[optB88-vdW] AgNa3Te [P63/m, No. 176] (remark: doubtful: it includes the strain energy of another functional's geometry): ΔHf = -0.51 eV per atom
[DFT-HSE06] BiCaSrBr [R3m, No. 160] (remark: doubtful: it includes the strain energy of another functional's geometry): ΔHf = -1.47 eV per atom
[DFT-HSE06] In2Zr6N [Fm-3m, No. 225]: ΔHf = -0.62 eV per atom
[PET-OMat-S (machine-learned potential)] AuRhPt2Ba2B4 [C222, No. 21]: ΔHf = -0.21 eV per atom